First-principles data

Calculations on RuCl(CO)2* on Al/Ru-terminated RuAl(110) with rev-vdW-DF2 yield a Ru-C bond length within the adsorbate of 2.03 Å, a C-O bond length within the adsorbate of 1.24 Å and a Ru-Cl bond length within the adsorbate of 2.33 Å.